DFT results

Pd2P (#36) by PBEsol → Debye temperature from elastic wave velocities 276.5 K
BaCrS2 (#129), (100) facet, 6.8 Å film by HSE06 → net magnetization 1.00 Bohr magnetons per atom
Sc6AlN7 (R-3) by HSE06 → calculated largest eigenvalue gap in the neighborhood of the Fermi level 1.205 eV, calculated energy gap between occupied and unoccupied states 1.205 eV
PdPt3Ge2 (Pmc21) by PBEsol → volume per atom 15.3 Å3/atom
Fe14AlSi (P4/mmm), Cr substituting for Fe (site 3 of 5), 1 in 28 by r2SCAN (remark: doubtful) → lattice parameter a 5.785 Å, lattice constant c 5.638 Å, mean distance between the dopant and its 8 nearest neighbours 2.513 Å, volume change per atom 0.696 %
WSiGe (Amm2) by PET-OMAD-S (machine-learned potential) → volume per atom 14.4 Å3/atom
La2Cu2O5 (#84) by r2SCAN+SOC → mean density of states in a window of roughly ±0.4 eV centred on EF 0.364 states/eV per atom
TiGeO4 (#13), antimony substituting for titanium (Sb(Ti)), 1 in 4 by PBEsol (remark: doubtful) → net spin magnetic moment per cell 0.219 Bohr magnetons, maximum atom-resolved spin moment 0.051 Bohr magnetons
HgZn2Te3 (C2), Ga substituting for Hg, 1 in 4 by r2SCAN → lattice parameter a 7.729 Å, cell length b 4.281 Å, lattice constant c 10.10 Å, mean distance between the dopant and its 2 nearest neighbours 2.772 Å, volume change per atom -1.040 %
Mn2Ni3Cu (#123) by r2SCAN → volume per atom 11.8 Å3/atom
WMo3Se2Te6 (#8), neutral selenium-on-tellurium antisite (Se(Te)) (site 1 of 6), 24-atom cell by r2SCAN+rVV10 → mean outward displacement of first-shell atoms from the defect site -0.042 Å, maximum host-atom displacement 0.043 Å
Na6H2ClF3 (Cm) by PBEsol → volume per atom 14.5 Å3/atom
TaRh2Zn (I4/mmm), (100) surface, 4.1 Å film by r2SCAN → work function 4.68 eV
Nb3Rh2Cu2Al (#25) by PBEsol → volume per atom 14.8 Å3/atom
Ta6WC7 (#2) by r2SCAN+D3(BJ) → mean density of states in a window of roughly ±0.4 eV centred on EF 0.329 states/eV per atom
Co3C2Se2O10 (#12), iron substituting for cobalt (Fe(Co)) (site 1 of 2), 1 in 6 by r2SCAN → net spin magnetic moment per cell 19 Bohr magnetons, maximum atom-resolved spin moment 3.532 Bohr magnetons
Ta2W2Se7Te (#6), neutral selenium self-interstitial (Se(i)), 24-atom cell by rVV10 → mean density of states in a window of roughly ±0.4 eV centred on EF 0.367 states/eV per atom
CdI3 (C2), Se substituting for I (site 2 of 4), 1 in 36 by PBEsol → substitution energy E_sub 1.57 eV
Mg6SSe5 (C2/m), (010) surface, 11.5 Å film by SCAN → calculated E_gap 1.79 eV
Fe7Co (I4/mmm) by MS0 → mean density of states in a window of roughly ±0.2 eV centred on EF 0.782 states/eV per atom, spin polarisation of the electronic states near the Fermi level 1.99 %, maximum atom-resolved spin moment 2.582 Bohr magnetons
LaTa2Fe3 (#123) by PET-OMat-S (machine-learned potential) (remark: without LO-TO splitting) → highest optical phonon frequency at Γ 261 1/cm
Pd4Ni4Pt (I4/mmm) by HSE06 → net magnetization 0.61 Bohr magnetons per atom
La2AuZnSi2 (#187), (11-20) facet, 10.6 Å film by r2SCAN → mean distance to the closest neighbouring atom 2.680 Å, film thickness (nucleus to nucleus) 8.952 Å, shortest interatomic contact 2.387 Å
CsRb4F5 (C2/m), (010) surface, 4.0 Å film by HSE06 → electron affinity 0.69 eV
K2TaSnO6 (#225) by r2SCAN+D3(BJ)+SOC → mean density of states in a window of roughly ±0.4 eV centred on EF 0.500 states/eV per atom
ScHfCo2 (#123), (110) facet, 8.8 Å film by MS1 (remark: doubtful: it includes the strain energy of another functional's geometry) → surface formation energy 2.08 J/m^2
AuAgGe4P4 (#13) by LDA → mean density of states in a window of roughly ±0.4 eV centred on EF 0.326 states/eV per atom
Fe5GaAl2 (I4/mmm) by optB88-vdW → mean density of states in a window of roughly ±0.4 eV centred on EF 1.023 states/eV per atom, spin polarisation of the electronic states near the Fermi level -26.91 %, maximum atom-resolved spin moment 2.125 Bohr magnetons
ScI3, 2D slab by r2SCAN+D3(BJ)-ATM → electron affinity 4.05 eV
BaCuSn3 (#107), (100) facet, 7.3 Å film by PBEsol → calculated E_gap 0.00 eV
Hf5C4N (#71) by r2SCAN → volume per atom 12.3 Å3/atom
CsBr3 (#62), (010) facet, 6.5 Å film by r2SCAN → electron affinity 3.81 eV